Calculated properties

At the HSE06 hybrid DFT level, arsenic replacing oxygen (As_O) in monoclinic hafnium oxide (O site with Hf coordination number 4 and average bond distance 2.20 Å, supercell moment 0 μB for charge +3, 1 μB for charge +2, metastable atomic arrangement for charge +2) (remark: it has rearranged away from the named sites; one charge is never the lowest (negative U); the host also self-traps holes; such barriers missed their lab check, and real ones can be far lower) shows a classical barrier for hole capture at charge state +2 (configuration-coordinate diagram) of 0.71 eV and a hole capture barrier from Marcus theory (initial charge state +2) of 0.63 eV.

According to harmonic transition-state theory on r²SCAN+rVV10//rev-vdW-DF2, the reaction H2O* + F* → HF* + OH* on Mo(110) precovered with 10.7 F per nm² (1.12 nm² cell) (remark: the same calculation in rev-vdW-DF2 missed its lab check on clean surfaces' barriers; an adsorbed state may be short-lived; the layer has a lower arrangement that the search missed; the layer rearranges into a higher form than its reference, and a lower one may exist) has a log10 of the site-normalized backward rate constant in s⁻¹ at unit coverages, 300 °C of 8.9.

According to HSE06 hybrid DFT, a Si DB with three C nearest neighbours near the interface of SiO2/4H-SiC, polar faces (0.8 Å into the 4H-SiC from interface 1, the Si face, (0001), of 4H-SiC against SiO2, total charge +1, reaction: Si-H → bare Si + H in a nearby bond) (remark: one path at one site in one model; a route with other bond changes is lower; an end point may not be fully relaxed; this method missed its lab check) has an energy of the transition state relative to the neutral passivated site alone and a hole at the valence edge of 4H-SiC of 2.10 eV.

According to rev-vdW-DF2, the Al(N(CH3)2)(CH3) adsorbate on a γ-TiAl(110) slab with a terminating Al layer has an adsorbate net charge from Bader charge analysis of -0.47 e, a change in work function due to adsorption of one adsorbate per 1.37 nm² of -0.33 eV and a harmonic ν_max of the adsorbate of 2992 cm^-1.

According to DD-RSH-CAM, interstitial O in GeSi3 [P-4m2] (an ordered alloy) (remark: a further charge may be stable; a lower state may be missing; this method missed its lab check) has a stable dopant charge state q (the only one) of 0.00 e.

At the ωB97M-V/SMD//B3LYP-D4 level, the intermediate in the aqueous cleavage of the In-O bond of In(OH)2(H2O)-OSn(OH)3 (a cluster model of an oxide of In, Ga, Zn or Sn, such as IGZO or ITO) by HCl (3 further explicit waters, etchant at 1 mol/L, its parts already together, a path on which the metal first binds the new group; at this point: with the bond whole and a new group other than water on the metal) shows an In(central)–O(leaving) Wiberg index of 0.34, a charge of the central In in Knizia's intrinsic atomic orbital scheme of 1.46 e, a charge of the departing O atom in the intrinsic atomic orbital basis of -0.87 e and an In-Cl WBO (newly formed bond) of 0.63.

According to transition-state theory on ωB97M-V//r²SCAN+rVV10, the reaction O-[C3H9Si]* + Hf(NEtMe)4 → O-Hf(NEtMe)3* + [C3H9Si]NEtMe (Hf(NEtMe)4 = tetrakis(ethylmethylamido)hafnium) at a full inhibitor layer of (dimethylamino)trimethylsilane (bound by SiMe3(NMe2) + H* → SiC3H9* + C2H7N; 2.8 per nm²) on amorphous SiO2 surface with an OH density of 4.1 nm⁻² (10 Pa gas pressure, 1.45 nm² cell) (remark: not checked against measurements; a higher saddle may lie on the way; from a constrained structure, not a true saddle; one patch of a glass that a learned potential made; the slab has a lower form; with estimated vibrations) has a base-10 logarithm of the per-site net rate in s⁻¹ at 150 °C, assuming no competing reactions of -28.5, a base-10 logarithm of the per-site net rate in s⁻¹ at 250 °C, assuming no competing reactions of -24.6 and a base-10 logarithm of the per-site net rate in s⁻¹ at 350 °C, assuming no competing reactions of -21.9.

At the HSE06 ΔSCF on r²SCAN+rVV10 geometries level, a C atom (bonded to 3 H and C; C-C 1.48 Å) of intact adsorbed acetylacetone (enol) on pristine (0001) facet of β-phase Si3N4 (0.67 nm⁻² coverage) (remark: its lab check passed, but had no case like this; the surface is metastable, as it has a lower form; at best metastable, as a reacted form is lower) shows a C 1s BE (vs. E_vac of the adsorbate-free surface, one-point calibration to experiment) of 291.69 eV.

According to r2SCAN meta-GGA, tantalum nitride [P-6m2, #187] (WC-type, [0001] tension under a constant hydrostatic tensile stress of 2 GPa, other stress components relaxed, stress and strain relative to the hydrostatic state) (remark: past the first instability in r2SCAN) has a volume change at 17.5% tensile strain of 13.7 %, a volume change at 20% tensile strain of 16.0 %, a volume change at 22.5% tensile strain of 18.3 %, a volume change at 25% tensile strain of 20.7 %, a volume change at 27.5% tensile strain of 23.2 % and a volume change at 30% tensile strain of 25.8 %.

At the DD-r²SCAN level, a defect pair of nitrogen replacing oxygen and an oxygen vacancy (N_O–V_O) in B4 zinc oxide (lowest-energy configuration for each charge state) (remark: not checked against measurements) shows a V_rel (q = +1, E_F = VBM) of 12.1 Å³, a ΔV_rel (q = +1, E_F = E_C) of 14.6 Å³, a dΔE_f/dε for (001) in-plane biaxial strain (positive in tension), q = +1, ε_F = 0 at the VBM of -157 meV/%, a rate of change of the formation energy with uniaxial-stress tensile strain along [100], q = +1, Fermi energy at the valence band edge, lowest value over orientations of -46 meV/% and a max. dE_f/dε over orientations (uniaxial stress ∥ [100], tensile ε > 0, q = +1, E_F = E_VBM) of -36 meV/%.

At the r²SCAN+rVV10 level, the etch step H2O2(g) → OH (on its neighbour Si) + OH (on the site's own Si), with the surface's Si-Si (the named bond) parted, which frees SiF3(OH) (the first reaction of H2O2 near the Si-Si back bond of (*Si)SiF3; once the site has reacted with 2 HF) on Si(111) with a full layer of H, one on each top Si atom (cell area 1.15 nm²) shows an O-O distance at the transition state, a bond that the reaction breaks of 1.70 Å and an ω_imag at the TS, lower bound on its absolute value of 573 cm^-1.

According to HSE06 hybrid DFT, an O vacancy near the interface of amorphous Al2O3 on amorphous SiO2 (0.5 Å into the amorphous SiO2 from interface 1, at a site bonded to 1 Al + 1 Si) (remark: one site in one model; shallow levels aren't counted) has a thermodynamically stable charge state with E_F at the valence band maximum of amorphous Al2O3 of 2 e and an equilibrium charge state at E_F = E_C in a-Al2O3 of 0.00 e.